DFT results

Within r2SCAN, L21 Ni2HfAl is found to have a room-temperature resistivity of 36 micro-ohm cm.
Within PBEsol, BaCo2In6Ga3 [P6/mmm] is found to have a room-temperature resistivity of 20 micro-ohm cm.
Within r2SCAN, Na1 Sn1 [P4/mmm] is found to have a room-temperature resistivity of 19 micro-ohm cm.
Ca1 Zn5 [P6/mmm] was studied in r2SCAN, where its room-temperature resistivity equals 12 micro-ohm cm.